Relaxed structures from a DFT study of interstitial Si near the interface of Si4O5N2 on Si(001)

They can include metastable forms and reference structures, such as a clean host or a free molecule. Learned potentials proposed many of the starting structures, and made any amorphous part.

A periodic cell (H6N22O54Si155), relaxed in r2SCAN:
237
Lattice="11.5491 0 0 0 11.5491 0 -0.5436 -0.5228 28.8671" pbc="T T T"
O 10.918 7.306 0.166
O 3.309 11.329 0.316
O 0.402 11.353 0.289
Si 10.307 11.426 0.486
Si 2.195 3.564 0.648
Si 9.303 3.854 0.581
O 5.157 6.027 0.588
Si 4.577 7.537 0.647
Si 4.951 11.255 0.625
Si 5.205 3.291 0.835
Si 9.473 7.455 1.006
Si 2.276 7.59 1.005
Si 1.85 11.354 1.112
Si 9.561 1.792 1.803
O 5.558 8.075 1.832
Si 5.475 5.245 2.039
Si 1.788 5.53 2.013
Si 9.55 9.588 1.95
Si 5.487 1.458 2.133
Si 1.834 1.83 2.221
Si 9.374 5.526 2.234
Si 5.534 9.665 2.284
Si 1.817 9.424 2.368
Si 7.585 1.721 3.257
Si 11.351 1.859 3.403
Si 7.388 5.612 3.42
Si 11.402 5.563 3.424
Si 7.617 9.654 3.383
Si 3.644 5.562 3.497
Si 11.336 9.456 3.502
Si 3.693 1.725 3.621
Si 3.685 9.565 3.731
Si 7.495 3.651 4.727
Si 7.495 7.614 4.704
Si 7.582 -0.066 4.811
Si 11.374 3.704 4.849
Si 11.35 7.502 4.807
Si 11.356 11.446 4.772
Si 3.694 3.687 4.904
Si 3.692 7.513 4.868
Si 3.635 11.448 5.04
Si 9.403 7.532 6.135
Si 9.473 -0.108 6.187
Si 1.74 3.682 6.224
Si 5.639 3.671 6.202
Si 9.411 3.7 6.155
Si 1.73 7.533 6.181
Si 5.634 7.555 6.18
Si 1.659 11.431 6.238
Si 5.654 11.424 6.205
Si 5.64 5.621 7.543
Si 9.413 5.626 7.536
Si 1.704 9.476 7.525
Si 5.61 9.484 7.54
Si 9.438 9.478 7.507
Si 1.714 1.776 7.592
Si 5.621 1.764 7.573
Si 9.449 1.792 7.563
Si 1.738 5.624 7.569
Si 3.671 1.747 8.886
Si 7.526 1.759 8.93
Si 11.361 1.78 8.947
Si 3.691 5.624 8.908
Si 7.523 5.621 8.942
Si 11.349 5.627 8.92
Si 3.643 9.496 8.859
Si 7.527 9.489 8.903
Si 11.354 9.485 8.896
Si 3.659 3.655 10.236
Si 3.653 7.594 10.239
Si -0.175 -0.158 10.3
Si 3.663 -0.16 10.262
Si 7.52 -0.157 10.309
Si -0.18 3.692 10.289
Si 7.506 3.673 10.273
Si -0.173 7.585 10.261
Si 7.517 7.577 10.267
Si 9.43 3.636 11.607
Si 1.763 3.66 11.632
Si 5.562 3.655 11.602
Si 1.749 7.544 11.639
Si 5.569 7.647 11.599
Si 9.454 7.597 11.599
Si 1.772 -0.153 11.664
Si 5.561 -0.162 11.652
Si 9.453 -0.146 11.668
Si 9.433 5.614 12.817
Si 5.457 5.66 12.801
Si 5.56 1.748 13.022
Si 1.706 5.584 12.963
Si 1.826 9.47 13.029
Si 9.446 9.491 13.038
Si 1.727 1.757 13.061
Si 9.441 1.757 13.062
Si 5.628 9.519 13.095
Si 7.436 5.746 13.983
Si 11.22 5.408 14.304
Si 3.653 5.667 14.293
Si -0.13 9.449 14.324
Si 7.481 1.714 14.398
Si 3.661 1.805 14.432
Si -0.196 1.663 14.466
Si 3.719 9.47 14.508
Si 7.567 9.629 14.501
Si 7.368 3.857 15.304
Si 0.021 7.417 15.484
Si 7.549 7.53 15.508
Si 3.632 3.805 15.736
Si 3.717 -0.104 15.823
Si -0.271 3.576 15.859
Si 3.821 7.482 15.851
Si -0.23 11.236 15.87
Si 9.471 6.314 15.974
Si 7.618 -0.036 16.084
Si 9.075 3.801 16.829
Si 5.643 4.437 16.799
Si 1.819 6.798 16.886
Si 5.856 6.784 16.927
Si 1.718 0.144 17.032
H 1.7 1.644 17.052
Si 1.72 4.312 17.057
Si 5.562 -0.051 17.32
N 9.29 5.42 17.471
Si 11.17 8.534 17.526
Si 9.652 -0.068 17.557
O 8.272 2.704 17.822
O 1.27 7.844 18.228
O 5.332 10.102 18.225
O 6.026 3.941 18.358
N 5.621 1.32 18.463
O 6.31 7.005 18.492
O 10.264 1.125 18.553
Si 6.864 2.577 18.638
O 2.013 3.708 18.562
N 10.076 7.811 18.679
O 9.346 10.33 18.688
Si 9.775 6.133 18.91
Si 1.814 -0.05 19.368
O 11.167 5.449 19.43
O 3.358 8.662 19.517
Si 4.391 9.932 19.554
N 3.524 -0.119 19.655
Si 1.772 8.388 19.747
Si 9.353 9.021 19.655
Si 4.522 1.297 19.832
Si 7.13 7.04 19.89
N 1.05 1.502 19.958
Si 1.938 3.039 20.04
Si 10.872 1.37 20.052
O 7.358 2.316 20.148
N 8.543 5.998 20.084
N 7.755 8.647 20.093
N 1.114 9.981 20.089
N 3.489 2.525 20.597
O 1.356 7.096 20.683
Si 0.44 5.683 20.813
O 5.348 9.667 20.829
O 7.51 -0.317 20.864
O 10.139 2.562 20.879
H 6.13 6.724 20.91
O 10.626 0.084 20.989
O 1.331 4.292 20.98
O 10.267 9.162 21.034
Si 6.945 9.737 21.123
Si 7.025 1.182 21.279
Si -0.117 10.273 21.29
N 5.344 1.131 21.391
Si 9.024 5.679 21.702
N 10.756 5.879 22.022
H 2.859 0.562 22.134
Si 3.866 1.626 22.111
O 8.612 4.191 22.195
Si 9.248 2.708 22.255
O 8.002 1.674 22.47
O 8.102 6.723 22.534
O 7.247 9.282 22.656
O 0.605 10.457 22.724
Si 7.218 7.807 23.333
O 5.638 7.389 23.377
O 10.184 2.474 23.546
O 3.954 2.079 23.675
Si 10.969 6.17 23.718
H 1.217 4.682 23.765
O 10.835 7.756 24.074
Si 1.033 10.943 24.233
H 7.071 4.391 24.336
N 0.865 5.46 24.309
O 3.231 8.101 24.34
O 2.546 -0.043 24.425
O 9.645 5.551 24.446
O 0.081 0.614 24.68
Si 4.707 7.51 24.698
Si 10.477 1.709 24.941
N 7.842 7.75 24.925
Si 3.608 1.073 24.95
N 7.112 4.96 25.17
N 0.886 9.514 25.154
Si 8.391 6.089 25.324
Si 10.915 8.773 25.345
O 4.947 0.308 25.434
O 4.596 6.031 25.392
O 9.797 9.935 25.406
Si 2.204 8.52 25.549
O 9.198 0.939 25.57
N 5.387 8.626 25.818
O 10.95 2.837 25.982
Si 1.353 5.561 25.967
Si 7.068 8.839 26.037
N 7.282 10.561 26.024
O 3.039 1.972 26.163
Si 5.739 5.151 26.175
O 1.802 7.094 26.206
Si 8.908 11.033 26.225
O 2.486 4.49 26.402
Si 5.952 -0.069 26.669
O 10.871 7.937 26.723
O 2.973 9.39 26.659
N 5.107 3.68 26.803
N 8.878 6.159 26.947
Si 3.411 3.311 27.034
N 0.013 5.278 27.014
Si 4.467 9.108 27.175
O 6.512 1.305 27.324
Si -0.394 3.642 27.36
O 6.302 6.044 27.419
Si 10.464 6.529 27.43
O 7.465 8.389 27.552
O 9.247 11.034 27.814
Si 6.092 2.763 27.939
N 5.113 10.544 27.884
Si 7.634 6.803 27.952
O 0.742 2.842 28.174
O 4.384 7.889 28.215
O 9.917 3.629 28.365
O 7.451 3.463 28.468
H 1.216 7.314 28.516
N 3.198 3.005 28.743

A periodic cell (H6N22O54Si155), relaxed in r2SCAN:
237
Lattice="11.5491 0 0 0 11.5491 0 -0.5436 -0.5228 28.8671" pbc="T T T"
O 10.918 7.286 0.162
O 3.314 11.328 0.324
O 0.409 11.354 0.297
Si 10.315 11.412 0.503
Si 9.303 3.835 0.553
O 5.152 6.023 0.587
Si 4.957 11.253 0.623
Si 2.201 3.56 0.668
Si 4.579 7.535 0.651
Si 5.194 3.278 0.824
Si 9.477 7.448 1.005
Si 2.281 7.589 1.013
Si 1.858 11.354 1.12
Si 9.576 1.787 1.804
O 5.566 8.07 1.834
Si 5.481 5.233 2.029
Si 1.808 5.529 2.026
Si 9.57 9.578 1.961
Si 5.499 1.455 2.134
Si 1.852 1.826 2.239
Si 9.398 5.509 2.215
Si 5.55 9.663 2.279
Si 1.833 9.425 2.376
Si 7.601 1.72 3.253
Si 11.365 1.86 3.408
Si 7.408 5.601 3.4
Si 11.417 5.559 3.423
Si 7.633 9.653 3.381
Si 3.667 5.563 3.504
Si 11.356 9.456 3.512
Si 3.715 1.725 3.632
Si 3.706 9.57 3.734
Si 7.52 3.65 4.718
Si 7.519 7.608 4.688
Si 7.603 -0.065 4.808
Si 11.373 7.499 4.806
Si 11.38 11.45 4.778
Si 3.721 3.689 4.913
Si 11.397 3.705 4.853
Si 3.718 7.517 4.867
Si 3.662 11.449 5.051
Si 9.425 7.535 6.125
Si 1.685 -0.11 6.248
Si 9.495 -0.103 6.185
Si 1.765 3.687 6.229
Si 5.676 3.677 6.201
Si 9.432 3.705 6.153
Si 1.754 7.537 6.178
Si 5.666 7.56 6.169
Si 5.683 11.431 6.213
Si 5.685 5.631 7.532
Si 9.44 5.635 7.528
Si 1.731 9.478 7.526
Si 5.647 9.484 7.537
Si 9.464 9.481 7.499
Si 1.747 1.787 7.605
Si 5.66 1.777 7.579
Si 9.476 1.799 7.559
Si 1.768 5.633 7.569
Si -0.165 1.789 8.949
Si 3.714 1.769 8.896
Si 7.566 1.768 8.939
Si 3.736 5.634 8.885
Si 7.562 5.647 8.943
Si 11.373 5.639 8.914
Si 3.678 9.501 8.851
Si 7.563 9.494 8.902
Si 11.377 9.49 8.891
Si 3.706 -0.151 10.248
Si 3.714 3.69 10.238
Si 3.708 7.591 10.218
Si -0.154 -0.154 10.296
Si 7.553 -0.156 10.311
Si -0.156 3.707 10.285
Si 7.546 3.698 10.263
Si -0.151 7.594 10.26
Si 7.563 7.597 10.287
Si 5.595 -0.157 11.649
Si 1.809 -0.149 11.628
Si 1.799 3.676 11.611
Si 5.622 3.695 11.611
Si 9.456 3.669 11.614
Si 1.796 7.55 11.597
Si 9.499 7.633 11.641
Si 5.608 7.672 11.605
Si 9.482 -0.149 11.68
Si 5.558 5.701 12.834
Si 1.794 5.603 12.943
Si 9.503 5.639 12.851
Si 1.784 1.765 13.017
Si 5.588 1.766 12.994
Si 9.438 1.775 13.037
Si 1.893 9.468 12.971
Si 5.631 9.535 13.111
Si 9.476 9.519 13.111
Si 7.528 5.784 14.042
Si -0.174 5.462 14.24
Si 3.722 5.676 14.303
Si -0.008 9.443 14.312
Si -0.167 1.741 14.371
Si 7.484 1.726 14.386
Si 3.698 1.822 14.406
Si 3.707 9.469 14.528
Si 7.558 9.631 14.534
Si 7.326 3.866 15.282
Si -0.158 7.37 15.591
Si 7.505 7.551 15.597
Si 3.62 3.797 15.729
Si 3.699 -0.072 15.796
Si -0.272 3.612 15.819
Si 11.211 -0.122 15.853
Si 3.716 7.476 15.864
Si 7.564 -0.021 16.072
Si 0.712 9.44 16.599
Si 9.051 3.849 16.757
Si 5.617 4.44 16.8
Si 9.44 7.063 16.793
Si 1.72 6.763 16.949
Si 1.719 0.202 17.01
H 1.62 1.71 17.047
Si 5.755 6.793 16.954
Si 1.702 4.298 17.053
Si 5.526 -0.051 17.308
N 9.265 5.406 17.443
Si 9.574 0.007 17.53
O 8.277 2.732 17.766
O 5.32 10.096 18.206
O 6.031 3.937 18.345
N 5.619 1.328 18.435
O 1.46 7.513 18.388
N 9.736 7.627 18.423
O 6.265 6.961 18.512
O 9.377 10.259 18.494
O 10.178 1.122 18.606
Si 6.88 2.576 18.607
O 1.968 3.672 18.555
Si 9.685 6.002 18.972
Si 1.814 -0.083 19.359
Si 9.347 8.936 19.424
O 11.122 5.456 19.487
N 3.529 -0.124 19.617
O 3.41 8.637 19.6
Si 4.405 9.923 19.563
Si 4.513 1.301 19.8
Si 1.817 8.294 19.756
Si 7.111 7.042 19.898
N 1.021 1.459 19.97
Si 1.899 3.012 20.042
N 7.767 8.644 20.032
N 1.165 9.932 20.032
Si 10.845 1.302 20.087
O 7.391 2.295 20.109
N 8.463 5.909 20.141
N 3.461 2.504 20.582
O 7.547 -0.318 20.821
O 1.334 7.095 20.823
O 10.342 9.003 20.762
O 5.392 9.707 20.824
O 10.603 -0.037 20.949
O 10.135 2.485 20.947
Si 0.424 5.683 20.859
H 6.113 6.805 20.942
O 1.301 4.269 20.982
Si 6.995 9.731 21.085
Si 7.03 1.167 21.243
Si -0.111 10.15 21.181
N 5.348 1.14 21.348
Si 8.984 5.628 21.749
H 2.888 0.501 22.099
Si 3.863 1.595 22.083
N 10.716 5.833 22.054
O 8.575 4.143 22.243
Si 9.219 2.666 22.295
O 7.967 1.638 22.473
O 8.079 6.685 22.575
O 7.297 9.264 22.62
O 0.565 10.32 22.659
Si 7.213 7.81 23.333
O 5.626 7.419 23.377
O 10.135 2.465 23.599
O 3.932 2.039 23.652
Si 10.94 6.148 23.733
H 1.214 4.691 23.756
O 10.786 7.736 24.073
Si 1.005 10.87 24.149
H 7.06 4.379 24.346
N 0.849 5.454 24.313
O 3.216 8.093 24.343
O 2.507 -0.078 24.379
O 9.631 5.524 24.481
O 0.036 0.538 24.572
Si 4.695 7.513 24.697
Si 3.573 1.032 24.922
Si 10.493 1.66 24.947
N 7.823 7.746 24.934
N 0.867 9.479 25.131
N 7.094 4.952 25.178
Si 8.369 6.083 25.333
Si 10.895 8.747 25.344
O 4.913 0.27 25.42
O 4.585 6.032 25.389
O 9.781 9.91 25.432
O 9.223 0.922 25.63
Si 2.186 8.499 25.551
N 5.369 8.626 25.824
O -0.49 2.759 25.977
Si 1.341 5.542 25.967
Si 7.05 8.834 26.044
N 7.271 10.555 26.027
O 3.025 1.943 26.143
Si 5.72 5.148 26.177
O 1.802 7.07 26.219
Si 8.9 11.011 26.251
O 2.467 4.461 26.396
Si 5.932 -0.076 26.653
O 10.874 7.905 26.72
O 2.947 9.378 26.663
N 5.089 3.672 26.797
Si 3.396 3.282 27.018
N -0.003 5.246 27.01
N 8.858 6.155 26.956
Si 4.445 9.109 27.175
O 6.493 1.304 27.297
Si -0.39 3.603 27.345
O 6.285 6.038 27.425
Si 10.452 6.503 27.426
O 7.443 8.385 27.563
O 9.227 10.991 27.843
Si 6.073 2.753 27.928
N 5.098 10.545 27.878
Si 7.617 6.799 27.959
O 0.71 2.833 28.23
O 4.376 7.895 28.223
O 9.861 3.565 28.271
O 7.415 3.454 28.495
H 1.214 7.307 28.527
N 3.187 2.984 28.733

A periodic cell (H6N22O54Si155, charge +1, net moment 1 μB), relaxed in r2SCAN:
237
Lattice="11.5491 0 0 0 11.5491 0 -0.5436 -0.5228 28.8671" pbc="T T T"
O 10.918 7.294 0.161
O 3.31 11.325 0.32
O 0.402 11.35 0.294
Si 10.308 11.421 0.484
Si 9.3 3.846 0.569
O 5.162 6.025 0.591
Si 4.58 7.535 0.65
Si 4.952 11.252 0.62
Si 2.193 3.562 0.653
Si 5.199 3.286 0.828
Si 9.473 7.448 0.999
Si 2.278 7.588 1.002
Si 1.851 11.351 1.113
Si 9.563 1.787 1.802
O 5.551 8.069 1.847
Si 9.555 9.582 1.949
Si 5.478 5.238 2.035
Si 1.792 5.53 2.015
Si 5.488 1.455 2.131
Si 1.838 1.826 2.226
Si 9.38 5.519 2.226
Si 5.536 9.663 2.283
Si 1.822 9.421 2.369
Si 7.587 1.718 3.255
Si 11.354 1.856 3.403
Si 7.394 5.606 3.414
Si 11.405 5.561 3.421
Si 7.62 9.653 3.382
Si 3.65 5.56 3.497
Si 11.341 9.454 3.503
Si 3.698 1.722 3.623
Si 3.689 9.566 3.733
Si 7.5 3.647 4.724
Si 7.501 7.61 4.699
Si 7.584 -0.067 4.813
Si 11.379 3.702 4.847
Si 11.356 7.499 4.805
Si 11.365 11.446 4.776
Si 3.7 3.685 4.904
Si 3.699 7.511 4.866
Si 3.641 11.447 5.045
Si 9.409 7.531 6.129
Si 9.479 -0.108 6.186
Si 1.745 3.682 6.222
Si 5.647 3.67 6.202
Si 9.417 3.698 6.152
Si 1.737 7.531 6.178
Si 5.641 7.552 6.176
Si 1.668 11.433 6.248
Si 5.657 11.425 6.216
Si 5.651 5.62 7.541
Si 9.421 5.625 7.531
Si 1.713 9.47 7.527
Si 5.618 9.477 7.543
Si 9.447 9.476 7.502
Si 1.724 1.785 7.601
Si 5.626 1.77 7.584
Si 9.456 1.794 7.561
Si 1.745 5.622 7.567
Si 3.678 1.765 8.909
Si 7.537 1.757 8.932
Si 11.367 1.78 8.948
Si 3.699 5.622 8.903
Si 7.536 5.622 8.939
Si 11.355 5.626 8.917
Si 3.652 9.489 8.864
Si 7.54 9.486 8.899
Si 11.362 9.484 8.893
Si 3.667 7.577 10.241
Si -0.165 -0.161 10.297
Si 3.668 -0.159 10.255
Si 7.528 -0.162 10.306
Si -0.175 3.693 10.289
Si 3.677 3.682 10.27
Si 7.518 3.676 10.27
Si -0.167 7.584 10.258
Si 7.532 7.576 10.266
Si 5.565 -0.155 11.639
Si 9.436 3.619 11.609
Si 5.6 3.672 11.633
Si 1.752 7.556 11.641
Si 5.587 7.646 11.6
Si 9.467 7.609 11.608
Si 1.782 -0.155 11.658
Si 9.464 -0.155 11.663
Si 1.756 3.659 11.652
Si 9.465 5.607 12.802
Si 5.509 5.685 12.847
Si 5.568 1.745 13.02
Si 1.756 5.6 12.977
Si 1.841 9.474 13.031
Si 1.757 1.746 13.064
Si 9.448 1.742 13.061
Si 5.606 9.524 13.072
Si 9.456 9.496 13.055
Si 7.517 5.737 14.05
Si 11.271 5.398 14.292
Si 3.687 5.672 14.323
Si -0.111 9.455 14.334
Si -0.175 1.658 14.442
Si 7.485 1.675 14.389
Si 3.684 1.802 14.445
Si 3.723 9.473 14.515
Si 7.54 9.655 14.464
Si 7.372 3.807 15.313
Si -0.056 7.428 15.524
Si 7.528 7.61 15.582
Si 3.637 3.802 15.75
Si -0.191 -0.284 15.847
Si 3.735 -0.105 15.834
Si -0.244 3.53 15.875
Si 9.412 6.134 15.915
Si 3.757 7.487 15.863
Si 7.622 -0.061 16.096
Si 9.079 3.654 16.841
Si 5.656 4.435 16.809
Si 9.652 8.424 16.824
Si 1.744 0.167 17.042
H 1.711 1.666 17.034
Si 5.803 6.796 16.963
Si 1.721 6.873 16.966
Si 1.728 4.354 17.072
Si 5.562 -0.056 17.353
N 9.271 5.298 17.425
Si 9.676 -0.083 17.541
O 8.247 2.599 17.819
O 1.363 7.858 18.234
O 5.339 10.107 18.26
O 6.061 3.947 18.355
O 10.282 1.124 18.531
N 5.603 1.328 18.476
O 2.007 3.698 18.549
O 6.302 7.027 18.503
N 9.755 7.798 18.452
Si 6.846 2.558 18.663
O 9.404 10.347 18.708
Si 9.697 6.128 18.851
Si 1.815 -0.043 19.383
O 11.133 5.575 19.387
O 3.386 8.676 19.581
Si 9.335 9.001 19.613
Si 4.394 9.948 19.6
N 3.523 -0.102 19.66
Si 1.78 8.395 19.705
Si 4.502 1.317 19.851
Si 7.116 7.074 19.914
N 1.034 1.502 19.965
Si 1.908 3.049 20.041
Si 10.858 1.337 20.058
N 8.512 5.997 20.069
N 7.741 8.682 20.117
N 1.135 10 20.061
O 7.342 2.334 20.17
N 3.463 2.546 20.604
O 1.343 7.128 20.689
Si 0.415 5.739 20.786
O 7.511 -0.285 20.893
O 10.111 2.521 20.881
O 1.273 4.319 20.928
H 6.102 6.759 20.919
O 10.338 9.057 20.92
O 5.354 9.717 20.877
O 10.606 0.027 20.964
Si 6.95 9.77 21.163
Si -0.103 10.228 21.246
Si 7.005 1.206 21.312
N 5.323 1.16 21.404
Si 9.012 5.684 21.69
N 10.737 5.892 22.005
H 2.833 0.58 22.132
Si 3.839 1.645 22.125
O 8.608 4.195 22.177
Si 9.236 2.711 22.265
O 7.975 1.7 22.503
O 8.089 6.738 22.508
O 7.264 9.299 22.687
O 0.587 10.406 22.699
Si 7.217 7.811 23.339
O 5.636 7.399 23.372
O 10.178 2.484 23.55
O 3.928 2.083 23.69
H 1.204 4.681 23.747
Si 10.955 6.168 23.705
O 10.817 7.751 24.067
Si 1.023 10.917 24.203
H 7.063 4.374 24.338
N 0.85 5.454 24.295
O 3.228 8.1 24.337
O 2.532 -0.058 24.409
O 9.63 5.544 24.428
O 0.064 0.59 24.629
Si 4.703 7.509 24.693
Si 10.481 1.695 24.932
N 7.838 7.738 24.928
Si 3.589 1.056 24.953
N 0.879 9.501 25.145
N 7.104 4.949 25.168
Si 8.383 6.076 25.321
Si 10.907 8.763 25.342
O 4.935 0.294 25.427
O 4.592 6.028 25.384
O 9.79 9.926 25.409
Si 2.197 8.508 25.545
O 9.202 0.933 25.571
N 5.383 8.621 25.819
O 10.983 2.807 25.977
Si 1.344 5.548 25.953
Si 7.065 8.833 26.038
N 7.278 10.555 26.024
O 3.029 1.947 26.177
Si 5.729 5.145 26.17
O 1.796 7.079 26.197
Si 8.905 11.028 26.224
O 2.474 4.471 26.386
Si 5.945 -0.074 26.661
O 10.868 7.924 26.718
O 2.963 9.373 26.664
N 5.096 3.674 26.799
N 8.873 6.145 26.944
Si 3.401 3.299 27.028
N 0.007 5.263 27.006
Si 4.462 9.103 27.173
O 6.505 1.302 27.315
Si -0.395 3.626 27.351
O 6.295 6.037 27.415
Si 10.46 6.516 27.423
O 7.463 8.381 27.553
O 9.244 11.03 27.816
Si 6.083 2.757 27.931
Si 7.629 6.793 27.946
N 5.106 10.542 27.88
O 0.729 2.836 28.192
O 4.393 7.893 28.225
O 9.899 3.605 28.335
O 7.435 3.458 28.478
H 1.214 7.311 28.514
N 3.192 3.004 28.743

A periodic cell (H6N22O54Si155, charge +1, net moment 1 μB), relaxed in r2SCAN:
237
Lattice="11.5491 0 0 0 11.5491 0 -0.5436 -0.5228 28.8671" pbc="T T T"
O 10.915 7.306 0.167
O 3.308 11.327 0.316
O 0.399 11.351 0.292
Si 10.305 11.425 0.484
Si 2.195 3.561 0.648
Si 9.3 3.853 0.582
O 5.159 6.026 0.59
Si 4.577 7.535 0.647
Si 4.949 11.254 0.622
Si 5.205 3.289 0.833
Si 9.468 7.453 1.005
Si 2.275 7.59 1.004
Si 1.849 11.352 1.111
Si 9.558 1.79 1.804
O 5.551 8.073 1.84
Si 9.546 9.588 1.95
Si 5.474 5.243 2.039
Si 1.786 5.53 2.011
Si 5.485 1.456 2.133
Si 1.833 1.828 2.222
Si 9.371 5.525 2.235
Si 5.53 9.665 2.284
Si 1.816 9.423 2.369
Si 7.582 1.72 3.257
Si 11.349 1.858 3.402
Si 7.385 5.612 3.421
Si 11.4 5.563 3.422
Si 7.613 9.656 3.384
Si 3.641 5.563 3.496
Si 11.333 9.456 3.5
Si 3.691 1.725 3.621
Si 3.683 9.567 3.733
Si 7.491 3.651 4.726
Si 7.49 7.616 4.703
Si 7.576 -0.065 4.813
Si 11.371 3.704 4.848
Si 11.348 7.502 4.805
Si 11.353 11.446 4.771
Si 3.691 3.688 4.903
Si 3.689 7.513 4.867
Si 3.633 11.449 5.043
Si 9.4 7.533 6.131
Si 9.47 -0.108 6.186
Si 1.738 3.682 6.223
Si 5.636 3.673 6.201
Si 9.408 3.7 6.153
Si 1.726 7.535 6.179
Si 5.63 7.557 6.179
Si 1.655 11.432 6.239
Si 5.649 11.427 6.213
Si 5.636 5.622 7.541
Si 9.408 5.627 7.532
Si 1.698 9.476 7.525
Si 5.605 9.482 7.545
Si 9.434 9.478 7.504
Si 1.709 1.778 7.592
Si 5.616 1.771 7.58
Si 9.444 1.794 7.56
Si 1.734 5.626 7.566
Si 3.663 1.75 8.894
Si 7.525 1.763 8.932
Si 11.355 1.781 8.945
Si 3.685 5.627 8.905
Si 7.52 5.623 8.938
Si 11.344 5.628 8.915
Si 3.636 9.498 8.862
Si 7.526 9.488 8.902
Si 11.348 9.486 8.895
Si 3.654 3.663 10.241
Si 3.647 7.593 10.239
Si -0.181 -0.157 10.298
Si 3.657 -0.158 10.266
Si 7.514 -0.156 10.306
Si -0.189 3.694 10.286
Si 7.506 3.68 10.274
Si -0.183 7.584 10.258
Si 7.513 7.575 10.267
Si 9.429 3.638 11.614
Si 1.749 3.653 11.635
Si 5.562 3.654 11.602
Si 1.736 7.553 11.64
Si 9.449 7.599 11.605
Si 5.565 7.652 11.599
Si 1.763 -0.151 11.664
Si 5.559 -0.157 11.652
Si 9.447 -0.141 11.663
Si 9.438 5.617 12.832
Si 5.458 5.662 12.796
Si 5.559 1.751 13.024
Si 1.723 5.585 12.961
Si 1.816 9.475 13.033
Si 9.433 9.496 13.032
Si 1.723 1.754 13.067
Si 9.434 1.758 13.061
Si 5.613 9.523 13.096
Si 7.431 5.737 13.977
Si 11.268 5.4 14.285
Si 3.659 5.664 14.307
Si -0.149 9.462 14.316
Si 7.479 1.72 14.401
Si 3.66 1.8 14.431
Si -0.206 1.663 14.461
Si 3.707 9.48 14.511
Si 7.559 9.647 14.495
Si 7.351 3.862 15.31
Si 0.004 7.422 15.48
Si 7.479 7.538 15.483
Si 3.628 3.794 15.74
Si 3.717 -0.1 15.829
Si -0.278 3.571 15.865
Si 3.797 7.493 15.853
Si -0.226 11.244 15.868
Si 7.615 -0.025 16.088
Si 9.455 6.52 16.074
Si 9.071 3.826 16.818
Si 5.63 4.432 16.813
Si 1.81 6.778 16.904
Si 5.823 6.78 16.942
Si 1.72 0.148 17.037
H 1.695 1.65 17.048
Si 1.718 4.289 17.065
Si 5.563 -0.047 17.323
N 9.317 5.454 17.439
Si 9.649 -0.059 17.557
Si -0.32 8.551 17.572
O 8.283 2.74 17.822
O 1.28 7.83 18.243
O 5.34 10.101 18.218
O 6.027 3.945 18.367
O 10.259 1.132 18.548
N 5.628 1.327 18.458
O 6.322 7.007 18.485
Si 6.872 2.583 18.641
O 2.013 3.7 18.567
N 10.093 7.812 18.67
O 9.368 10.314 18.664
Si 9.794 6.131 18.914
Si 1.822 -0.054 19.375
O -0.365 5.447 19.425
O 3.371 8.656 19.512
N 3.533 -0.122 19.646
Si 4.403 9.93 19.552
Si 9.358 9.019 19.654
Si 4.53 1.298 19.833
Si 1.793 8.381 19.77
Si 7.14 7.035 19.89
N 1.054 1.494 19.956
Si 1.943 3.029 20.05
Si 10.874 1.367 20.052
O 7.379 2.304 20.14
N 8.555 5.991 20.071
N 7.762 8.643 20.084
N 1.123 9.97 20.089
N 3.494 2.518 20.598
O 1.371 7.084 20.69
Si 0.448 5.673 20.823
O 5.359 9.663 20.824
O 7.521 -0.323 20.851
O 10.15 2.558 20.881
H 6.135 6.712 20.902
O 10.624 0.069 20.969
O 1.333 4.281 20.983
O 10.276 9.152 21.026
Si 6.955 9.733 21.122
Si 7.038 1.175 21.277
Si -0.112 10.267 21.293
N 5.356 1.131 21.384
Si 9.028 5.675 21.702
N 10.759 5.877 22.02
H 2.88 0.546 22.129
Si 3.878 1.618 22.116
O 8.612 4.186 22.183
Si 9.255 2.706 22.258
O 8.014 1.666 22.466
O 8.1 6.727 22.512
O 7.258 9.278 22.65
O 0.608 10.461 22.721
Si 7.221 7.804 23.332
O 5.64 7.392 23.37
O 10.19 2.478 23.548
O 3.963 2.074 23.675
Si 10.97 6.168 23.722
H 1.177 4.641 23.791
O 10.84 7.753 24.073
Si 1.035 10.944 24.236
H 7.072 4.381 24.338
N 0.865 5.454 24.308
O 3.233 8.101 24.334
O 2.547 -0.042 24.42
O 9.638 5.549 24.431
O 0.082 0.615 24.677
Si 4.708 7.507 24.694
Si 10.478 1.709 24.945
N 7.845 7.745 24.92
Si 3.61 1.069 24.954
N 7.111 4.956 25.168
N 0.887 9.513 25.151
Si 8.39 6.083 25.324
Si 10.916 8.771 25.346
O 4.948 0.303 25.435
O 4.597 6.028 25.385
O 9.799 9.934 25.404
Si 2.207 8.518 25.545
O 9.198 0.937 25.567
N 5.389 8.621 25.817
O 10.949 2.837 25.985
Si 1.354 5.559 25.969
Si 7.07 8.836 26.034
N 7.283 10.557 26.021
O 3.038 1.97 26.162
Si 5.737 5.148 26.172
O 1.8 7.093 26.199
Si 8.909 11.031 26.223
O 2.486 4.488 26.402
Si 5.954 -0.072 26.67
O 10.872 7.935 26.723
O 2.975 9.387 26.657
N 5.107 3.677 26.803
N 8.88 6.154 26.944
Si 3.411 3.309 27.034
N 0.014 5.276 27.018
Si 4.469 9.104 27.173
O 6.513 1.302 27.325
Si -0.394 3.641 27.364
O 6.301 6.042 27.415
Si 10.465 6.528 27.431
O 7.469 8.385 27.549
O 9.247 11.033 27.812
Si 6.093 2.761 27.937
Si 7.634 6.798 27.948
N 5.114 10.541 27.884
O 0.742 2.838 28.175
O 4.388 7.889 28.217
O 9.92 3.629 28.372
O 7.45 3.462 28.468
H 1.213 7.317 28.517
N 3.198 3.003 28.744
